TASK run on Ga vacancy near the interface of Al₂O₃ on In₀.₅Ga₀.₅As(001) with As surface termination, 2.4 Å deep in In₀.₅Ga₀.₅As, measured from interface 1 (upper As-terminated (001) face of In₀.₅Ga₀.₅As against Al₂O₃), 4 As neighbours (remark: one site in one model; a metastable level in HSE06; includes a wider rearrangement of the stack; the carrier is trapped on other atoms nearby; not converged with the cell's size; the same calculation in HSE06 missed its lab check) finished: E_t − E_v (-1/-2), In₀.₅Ga₀.₅As = 0.77 eV, E_t − E_v (-2/-3), In₀.₅Ga₀.₅As = 0.64 eV